DFT results

Crystal & Symmetry & Case & Theory & Remark & Theoretical band gap narrowing [eV] & Valence band edge relative to the perfect crystal's [eV] & Conduction band edge relative to the perfect crystal's [eV] \\
\hline
cubic beryllium telluride & F-43m & intrinsic stacking fault on (111), repeated every 46 Å & r²SCAN & not checked against measurements; a shift away from the gap comes only from the repetition & -0.015 & 0.019 & 0.034 \\